First-principles data

Formula & System & Functional & Remark & Quadrupole coupling C_Q of ¹¹⁵In [MHz] \\
\hline
amorphous In-Ga oxide (In:Ga = 2:1) & In atom (bonded to 5 O; 3.55 Å from the defect) at an O vacancy with one H 4.1 Å away (charge -1; as H on metal; the missing O was bonded to 1 In and 2 Ga; the metals nearest to the vacant site are In at 1.6 Å, In at 1.6 Å, In at 2.9 Å, In at 3.2 Å and Ga at 3.5 Å) & LAK on r2SCAN geometries & such values missed their lab check, which had only other elements; a learned potential made the glass; metals trap two of the electrons, and in HSE06 such forms are almost never as stable as charge +1 & -218 \\
amorphous In-Zn oxide (In:Zn = 2:1) & In atom (bonded to 5 O at 2.04 to 2.30 Å), defect-free, quenched sample 3 & r2SCAN with semicore states & such values missed their lab check, which had only other elements; a learned potential made the glass & -205 \\
a-InGaZnO (In:Ga:Zn = 3:1:1) & In atom (bonded to 6 O; 3.41 Å from the defect) at interstitial H (charge -1; as a hydroxyl; nearest metals Zn at 2.4 Å, In at 2.6 Å, Ga at 2.6 Å, In at 2.7 Å and In at 2.9 Å) & HSE06 on r2SCAN geometries & such values missed their lab check, which had only other elements; a learned potential made the glass; metals trap two of the electrons, and in HSE06 such forms are almost never as stable as charge +1; includes a lasting rearrangement of the glass & 355 \\